First-principles data

ωB97M-V//PBE0-D3(BJ) predicts that the gas-phase reaction ZrCp2Me2 + H2O → ZrCpMe2(OH) + CpH (remark: not checked against measurements; the barrier from the reactants' complex may be much higher) has an enthalpy of activation at 298 K (one step, relative to separated reactants) of 99.5 kJ mol⁻¹, a ΔG^‡ at 298 K, 1 bar for one step, referenced to isolated reactants of 142 kJ mol⁻¹, a ΔG^‡ at 500 K, 1 bar for one step, referenced to isolated reactants of 171 kJ mol⁻¹ and a ΔG^‡ at 700 K, 1 bar for one step, referenced to isolated reactants of 200 kJ mol⁻¹.
ωB97M-V/SMD//B3LYP-D4 with no outer waters gives the aqueous conversion of [Zr(CHO2)(OH)3(H2O)2] (distorted octahedral, singlet, ligand bound by 1 carboxyl O) to [Zr(CHO2)(OH)3(H2O)3] (pentagonal bipyramidal, singlet, ligand bound by 1 carboxyl O) (balanced by liquid water; ligand, in any protonation state: formate) (remark: not checked against measurements) a ΔG⦵ at 25 °C of 30.9 kJ mol⁻¹.
HSE gives a vacant O site with 2 N occupying 2 adjacent O sites, near the amorphous HfO2/amorphous In2O3 interface (1.3 Å deep in a-In2O3, measured from interface 1) (remark: one site in one model; a metastable level; the glass itself may hold the carrier; a nearby site is lower; a lower state of another sort isn't counted; this method missed its lab check) a (+4/+3) charge transition level above the a-In2O3 VBM of 1.83 eV and a (+3/+2) charge transition level above the a-In2O3 VBM of 0.44 eV.
r²SCAN + transition-state theory with a kT/h prefactor predicts that a Si dangling bond (backed by one Ge, one O and one Si) near the interface of HfO2/SiO2 on Si0.75Ge0.25(001) strained to Si (0.6 Å into the Si0.75Ge0.25 from interface 1, the upper (001) face of Si0.75Ge0.25 against SiO2, total charge 0, reaction: Si-H → H in one of that atom's back bonds) (remark: one path at one site in one model; the same calculation in HSE06 missed its lab check) has a log10(k_forward [s⁻¹]), ZPE included, at 125 °C of -13.5 and a log10(k_forward [s⁻¹]), ZPE included, at 400 °C of -2.5.
r²SCAN ΔSCF gives the nearest metal to an H on metal at interstitial H (charge -1) in low-density a-InGaZnO4 (ρ = 5.24 g/cm³) (remark: not checked against measurements; a learned potential made the glass; without the cell's charged background, about 0.2 eV higher per unit of positive charge; some sites include a lasting rearrangement of the glass; most sites probably have a lower form) an average In 3d binding energy shift for 10 sites occupied by In, with respect to the In average in the defect-free film of -0.25 eV, a min. ΔBE(In 3d) (10 In sites, vs. mean In BE of the defect-free film) of -0.59 eV, an In 3d core-level shift (CLS) from the mean In 3d BE of the defect-free film, maximum across the 10 sites that are In of 0.42 eV, a site-averaged indium 3d core-electron binding energy shift (ΔCEBE) for the 5 sites bonded to 4 oxygen and 1 hydrogen atoms, relative to the indium mean in the defect-free film of -0.23 eV and a site-averaged indium 3d core-electron binding energy shift (ΔCEBE) for the 5 sites bonded to 5 oxygen and 1 hydrogen atoms, relative to the indium mean in the defect-free film of -0.27 eV.
r²SCAN predicts that tetragonal P42/nmc Hf0.5Zr0.5O2 with Sc substituting 12.5% of the cation sites and charge-compensating vacancies on 3.12% of the O sites (relaxed lattice parameters and positions (zero stress), one Hf14Zr14Sc4O62 SQS, no configurational averaging) (remark: the same calculation in r2SCAN+rVV10 missed its lab check; the tetragonal cell has distorted in this method) has an energy referenced to the polar Pca21 structure of 7.1 meV per formula unit.
DD-PBE0 on HSE06 geometries predicts that an Au atom occupying a Si lattice site in β-Si3N4 (charge 0, spin 1/2, about C1 symmetry, nucleus: N with 2 Si at 1.69 Å and 1 Au at 2.14 Å, with the most spin) (remark: the ground state is unsure) has an isotropic ¹⁴N hfcc of 44.3 MHz, a ¹⁴N anisotropic hyperfine constant b (A∥ = a + 2b) of 18.6 MHz, a ¹⁴N NQCC of 3.78 MHz and an atomic spin population (Voronoi partitioning) of 0.365 electrons.
r²SCAN molecular dynamics predicts that the Mg primary knock-on atom (PKA) in MgO [Fm-3m, No. 225] (E_PKA = 61.6 eV, one run, T = 0 K, 184 atoms, CN = 6 (O), initial velocity along [0.39 -0.47 -1], 32° off the PKA→bonded neighbor vector, impact parameter b = 1.1 Å to O 1.8 Å ahead) has a PKA displacement at t = 33.99 fs of 3.73 Å, a PKA displacement at t = 50.71 fs of 3.62 Å, a PKA displacement at t = 78.89 fs of 3.45 Å, a PKA displacement at t = 114.62 fs of 3.78 Å, a PKA displacement at t = 173.06 fs of 3.40 Å and a PKA displacement at t = 256.71 fs of 3.95 Å.
transition-state theory on r²SCAN+rVV10 predicts that the reaction SiH3CH3(g) → SiH2CH3* + H* (dissociative adsorption) at two neighbouring rebonded atoms at a step's foot (bare Ge and bare Ge) on otherwise H-covered Si(001)-(2×1) with SB steps (rebonded) (4.73 nm² supercell) (remark: this method missed its lab check on barriers) has a log rate (base 10, s⁻¹ per free site) with the gas at 1 Torr as the initial state, at 400 °C of 3.6, a log rate (base 10, s⁻¹ per free site) with the gas at 1 Torr as the initial state, at 600 °C of 3.3, a log rate (base 10, s⁻¹ per free site) with the gas at 1 Torr as the initial state, at 800 °C of 3.2, a log rate (base 10, s⁻¹ per free site) with the gas at 1 Torr as the initial state, at 1000 °C of 3.1, a log10 of the rate constant in s⁻¹ from the adsorbed state at 400 °C of 11.0 and a log10 of the rate constant in s⁻¹ from the adsorbed state at 600 °C of 11.3.
rev-vdW-DF2//r²SCAN+rVV10 predicts that NH3 adsorbed on a free monolayer of WS2 (coverage 0.72 per nm², intact) (remark: not checked against measurements) has an E_ad (negative values indicate attraction to the surface) of -0.16 eV.
RPBE//rev-vdW-DF2 gives direct dissociation of CN* to adsorbed C and adsorbed N over Mo(110) a barrier height from the adsorbed reactant to the transition state of 1.41 eV.
ωB97M-V//ωB97X-D3(BJ) gives the gas-phase dissociative electron attachment e⁻ + MoCp(OH)2 → Mo(OH)2⁻ + Cp (remark: not checked against measurements; a ground state's spin is unsure) a thermochemical threshold E_th(0 K) of 2.76 eV.
PBEsol on r²SCAN geometries gives a Fe atom occupying a Ti lattice site in TiSi2 [Fddd, No. 70] a μ(Fe) of 0.0 μB.
r²SCAN ΔSCF on r²SCAN+rVV10 geometries predicts that a surface Ta atom (bonded to 5 N, and to O of the adsorbate; 0.6 Å below the adsorbate-free surface's top heavy atom) beside intact adsorbed EtOH on bare, distorted (100) surface of cubic TaN (adsorbed at an areal density of 0.65/nm²) (remark: its lab check passed, but had no case like this; the thin slab distorts; the surface is metastable, as it has a lower form; the slab is probably too thin, so it may be 0.4 eV off; its calibration, in a metal, may not carry over) has a Ta 4f7/2 core-level binding energy (CLBE, Fermi-level reference, aligned to one measured peak) of 23.95 eV.
rev-vdW-DF2 predicts that R-stacked bilayer MoSe2 sliding from the AbA BcB to the AbA CaC configuration (+1% in-plane biaxial strain, sites labeled bottom to top, uppercase for anions and lowercase for cations) (remark: not checked against measurements; sensitive to the choice of valence shells) has a shear domain wall energy (Frenkel-Kontorova model) of 0.905 eV/nm, a Frenkel-Kontorova tensile soliton energy of 1.450 eV/nm and a width of a tensile domain wall in the Frenkel–Kontorova model of 5.70 nm.
r²SCAN+rVV10 predicts that the reaction Al-O + NH3 → Al-NH2 + H-O of one molecule with one Al-O bond in HfAl2O5 with an amorphous structure (transition state at one 1.8 Å bond chosen for its low TS energy, attacked Al coordinated by 4 O, leaving O by 3 Al at 120° and 131° to that bond) (remark: a learned potential made the glass; other bonds change too) has a magnitude of the imaginary frequency with all other glass atoms fixed of 791 cm⁻¹, a r(Al_attacked–O_leaving) of 3.11 Å, a r(Al_attacked–N_molecule) of 2.54 Å, a separation of the migrating hydrogen from the molecule-derived nitrogen of 1.32 Å and a distance between the leaving O and the transferred H of 1.21 Å.
PBEsol ΔSCF on r²SCAN+rVV10 geometries predicts that an O atom (bonded to C, and to Al and Ru of the surface) of intact adsorbed hexafluoroacetylacetone (enol) on bare RuAl(110) (coverage 1.00 per nm²) (remark: its lab check passed, but had no case like this) has an O 1s core-level binding energy (CLBE, Fermi-level reference, aligned to one measured peak) of 531.68 eV.
scalar-relativistic PBE0 predicts that a pair of neutral Ge and Sn atoms in vacuum (lowest-energy electronic solution found, vs. two non-interacting atoms) (remark: not checked against measurements) has an energy relative to the separated atoms at R = 0.7 Å of 764.2 eV, an energy relative to the separated atoms at R = 0.8 Å of 469.1 eV, an energy relative to the separated atoms at R = 0.9 Å of 286.1 eV, an energy relative to the separated atoms at R = 1 Å of 174.7 eV, an energy relative to the separated atoms at R = 1.1 Å of 108.2 eV and an energy relative to the separated atoms at R = 1.2 Å of 68.18 eV.
r²SCAN + Boltzmann transport with a constant mean free path gives La4B2CI5 [C2/m, No. 12] (r2SCAN-optimized geometry with lattice parameters b < c < a) (remark: this method missed its lab check; without dispersion, so weakly bound layers or chains may lie too far apart; so anisotropic that a polycrystal's value can lie far from the mean; numerically unsure, as it hardly conducts in one direction) an apparent carrier conc. n_Hall at 295 K (from magnitude of avg. R_H) of 0.0339 ×10²² cm⁻³.
B2GP-PLYP-D3(BJ)//ωB97X-D3(BJ) predicts that gaseous ZrFCl (name: chlorofluorozirconium) (remark: not checked against measurements; spin-contaminated) has a VEA of 1.11 eV.
r²SCAN-D4//ωB97X-D3(BJ) gives the gas-phase ion-pair formation e⁻ + Ge(OH) → Ge⁺ + OH⁻ + e⁻ (remark: not checked against measurements) a thermochemical threshold E_th(0 K) of 10.57 eV.
rev-vdW-DF2 gives CH3CH2CH2CH2 on Si-terminated NbSi2(10-12) a minimum bond length from adsorbed-species carbon to surface silicon of 1.93 Å, a minimum bond length from adsorbed-species carbon to surface niobium of 2.69 Å, a minimum bond length from adsorbed-species hydrogen to surface niobium of 2.14 Å and a longest C-C bond length in the adsorbate of 1.54 Å.
r²SCAN gives an O atom (bonded to 4 In; 2.89 Å from the defect) at an O vacancy holding two H (charge +2; as one H on metal and a hydroxyl; the missing O was bonded to 4 In; nearest metals In at 2.0 Å, In at 2.1 Å, In at 2.4 Å, In at 2.6 Å and In at 3.5 Å) in amorphous oxide of In and Zn in the atomic ratio 1:1 (remark: such values missed their lab check; a learned potential made the glass; the sign means little, as η is near 1) a C_Q (e²qQ/h) of ¹⁷O of 1.20 MHz and an EFG asymmetry parameter η of 0.93.
CCSD(T)//PBE0-D3(BJ) predicts that the gas-phase reaction Al(N(CH3)2)2(hfac) → AlH(N(CH3)2)(hfac) + CH3NCH2 (hfac: hexafluoroacetylacetonate) (remark: the same calculation in ωB97M-V missed its lab check on main-group barriers) has a single-step activation enthalpy at 298 K of 221.3 kJ mol⁻¹.